optB88-vdW//r²SCAN+rVV10 run on hydroxylated α-cristobalite SiO2(101) (4.9 single silanols/nm²), reaction O-H* + Hf(MeCp)2Me(OMe) → O-Hf(MeCp)2(OMe)* + CH4 (Hf(MeCp)2Me(OMe) = methoxo(methyl)bis(methylcyclopentadienyl)hafnium), surface cell area 1.63 nm² (remark: r2SCAN+rVV10 missed its lab check on barriers) finished: activation barrier from the adsorbed state = 0.90 eV, transition-state energy referenced to the reactants at infinite separation = -0.41 eV
optB88-vdW//r²SCAN+rVV10 run on O-Ru(PhEt)(Et-chd·H)* on a-HfO2 (6.7 OH per nm²), formed by reaction of Ru(PhEt)(Et-chd) with O-H*, reaction Ru(PhEt)(Et-chd·H)* + H2 → RuH(PhEt)(Et-chd·H)* + H* (with that H on an atom that held the fragment), surface cell area 1.19 nm² (remark: not checked against measurements; a lower path may exist; one patch of a glass that a learned potential made; the precursor's own reaction is doubtful) finished: activation barrier from the adsorbed state = 1.34 eV, transition-state energy referenced to the reactants at infinite separation = 1.15 eV
rev-vdW-DF2//r²SCAN+rVV10 run on bare copper(111), reaction C2H5S* → C2H4 + SH* at a full inhibitor layer of ethanethiol (bound by EtSH → C2H5S* + ½ H2; 6.1 per nm²), surface cell area 1.48 nm² (remark: r2SCAN+rVV10 missed its lab check on layers' densities and losses; a lower path may exist) finished: activation barrier = 1.64 eV
optB88-vdW//r²SCAN+rVV10 run on amorphous MoO3 with 4.1 × 10¹⁴ OH/cm² (model of Mo native oxide), reaction C4H9S* + H2O → BuSH + OH* at a full inhibitor layer of butanethiol (bound by BuSH + OH* → C4H9S* + H2O; 4.1 per nm²), surface cell area 1.46 nm² (remark: r2SCAN+rVV10 missed its lab check on layers' densities and losses; from a constrained structure, not a true saddle; one patch of a glass that a learned potential made) finished: activation barrier from the adsorbed state = 1.21 eV, transition-state energy referenced to the reactants at infinite separation = 0.76 eV
optB88-vdW//r²SCAN+rVV10 run on bare cubic TaN(100), distorted, reaction pyridine → C5H4N* + H* (by C-H scission, on the surface's metal atoms), surface cell area 1.54 nm² (remark: r2SCAN+rVV10 missed its lab check on barriers; a structure isn't fully relaxed; its electronic state is in doubt; the ideal slab's distortion is peculiar to this cell) finished: activation barrier from the adsorbed state = 1.22 eV, transition-state energy referenced to the reactants at infinite separation = -1.05 eV
r²SCAN+rVV10 run on amorphous Si3N4 with 4.3 NH2 and 4.3 NH per nm², carrying the product of N-H* + MoCp2H2 → N-MoH2(C5H5)* + CpH, reaction MoH2(C5H5)* + H2 → MoH3(C5H5)* + H* (with that H on an atom that held the fragment), surface cell area 1.16 nm² (remark: not checked against measurements; includes a rearrangement of the surface; its edge-sharing tetrahedra may be unusually reactive; one patch of a glass that a learned potential made; the slab has a lower form) finished: activation barrier from the adsorbed state = 0.77 eV
r²SCAN+rVV10 run on bare ruthenium(0001), reaction Ru(tmm)(CO)3 → C7H5O3Ru* + H* (by C-H scission; Ru(tmm)(CO)3 = tricarbonyl(trimethylenemethane)ruthenium) at a full inhibitor layer of butylphosphonic acid (bound by BuPO3H2 → PC4H10O3* + ½ H2; 5.7 per nm²), less one molecule per cell,, surface cell area 1.57 nm² (remark: not checked against measurements; the reference layer relaxed to a lower form; the top may be a constrained point on the way into the layer) finished: activation barrier from the adsorbed state = 2.00 eV
RPBE//r²SCAN+rVV10 run on clean (100) surface of TiN, reaction ZrCp(NMe2)3 → Zr(NMe2)3* + C5H5* (ZrCp(NMe2)3 = (cyclopentadienyl)tris(dimethylamido)zirconium), surface cell area 1.16 nm² (remark: r2SCAN+rVV10 missed its lab check on barriers; crowded by its periodic images; from a constrained structure, not a true saddle) finished: activation barrier from the adsorbed state = 0.75 eV
rev-vdW-DF2//r²SCAN+rVV10 run on bare tungsten(110), reaction MoCl5 → MoCl5* (between the inhibitors) at a full inhibitor layer of FC6H4NH2 (bound by FC6H4NH2 → C6H5NF* + ½ H2; 2.7 per nm²), surface cell area 1.48 nm² (remark: not checked against measurements; the adsorbed precursor is ionized, so this holds only at about one per cell; the inhibitors move aside, over an unknown barrier; the top may be a constrained point on the way into the layer) finished: activation barrier from the adsorbed state = 1.78 eV
HSE06-D3(BJ)//r²SCAN+rVV10 run on Si0.5Ge0.5(100)-(2×1), with one H on each dimer atom, reaction Ge-H* + Ru(tmm)(CO)3 → Ge-Ru(CO)3(tmm·H)* (Ru(tmm)(CO)3 = tricarbonyl(trimethylenemethane)ruthenium), 1.22 nm² cell (remark: r2SCAN+rVV10 missed its lab check on barriers; a higher saddle may lie on the way; an unconfirmed saddle; one random arrangement of the alloy) finished: activation barrier from the adsorbed state = 1.60 eV, transition-state energy referenced to the reactants at infinite separation = 1.06 eV
rev-vdW-DF2//r²SCAN+rVV10 run on non-crystalline Ta2O5 (OH coverage 4.7 nm⁻²) carrying the O-Ru(dmpd)* fragment of O-H* + Ru(dmpd)2 → O-Ru(dmpd)* + Hdmpd, reaction Ru(dmpd)* + H2 → RuH(dmpd)* + H* (with that H on an atom that held the fragment), surface cell area 1.27 nm² (remark: not checked against measurements; a lower path may exist; an unconfirmed saddle; one patch of a glass that a learned potential made; the adsorbed and transition states count from slightly different forms of the surface; the precursor's own reaction is doubtful; the slab has a lower form) finished: activation barrier from the adsorbed state = 1.10 eV
optB88-vdW//r²SCAN+rVV10 run on hydroxylated rutile SnO2(110), with 4.7 terminal OH and 4.7 bridging OH per nm², reaction O-H* + HfCl4 → O-HfCl3* + HCl, 1.29 nm² cell (remark: r2SCAN+rVV10 missed its lab check on barriers; sensitive to the slab's thickness) finished: activation barrier from the adsorbed state = 0.79 eV, transition-state energy referenced to the reactants at infinite separation = -0.88 eV